Computed values

Crystal  Case  Functional  Remark  Core-level O 1s binding energy (from the vacuum level of the adsorbate-free surface, calibrated to one measured line) [eV]  Core-level O 1s binding-energy shift (relative to the substrate's own line) [eV]
α-cristobalite SiO2(101) with 4.9 single silanols per nm²  O atom (in CH3AlClO3; bonded to 2 O) of the adsorbed product of the step O-AlMeCl* + O3 → O-AlCl(CH2-OOOH)* (earlier: AlMe2Cl monomer binds at O-H and loses Me as CH4), coverage 0.61 per nm²  PBEsol ΔSCF on r2SCAN+rVV10 geometries  its lab check passed, but had no case like this; the product may have lower forms; less sure, as electrons probably drifted into a level that the hole pulls down  540.99  3.05